Calculated properties

- CsMo3I3Cl4 in P-31c: r²SCAN+U+rVV10 mean Cs Bader volume 40.6 Å3, mean Mo Bader volume 13.6 Å3, mean I Bader volume 51.8 Å3, mean Cl Bader volume 27.5 Å3
- BiFeO3 in No. 15: r²SCAN+U mean Bi Bader volume 17.8 Å3, mean Fe Bader volume 7.6 Å3, mean O Bader volume 12.2 Å3